We ran ωB97M-V//r2SCAN+rVV10 on the etch step (*O)SiF3 + HF(g) → *OH + SiF4(g) (HF breaking the last Si-O back bond, with a neighbouring group of the surface as the proton's relay; once the site has reacted with 1 HF) on a-SiO2, surface OH number density = 4.1 per nm² (four-coordinate silicon site, initial bond distances 1.56, 1.57 and 1.57 Å to fluorine and 1.59 Å to oxygen, 1.45 nm² cell) (remark: not checked against measurements; a better way to the gas may need less; one patch of a glass that a learned potential made; one site of one small amorphous model; the surface is metastable, as it has a lower form) and found that its desorption energy of the gaseous product is 0.34 eV.
We ran RPBE//r2SCAN+rVV10 on the etch step (*Si)2(*SiH)Si(NH2) + HF(g) + H2O(g) → (*Si)(*SiH)SiF(NH2) + *SiH + H2O(g) (HF breaking the Si-Si back bond, with H2O as the proton's relay) on NH2/H-terminated Si(100)-(2×1) (one of each per dimer, all NH2 on one side of the row) (supercell cross-section 1.18 nm²) (remark: not checked against measurements; a better way to the gas may need less) and found that its desorption energy of the gaseous product is -0.03 eV.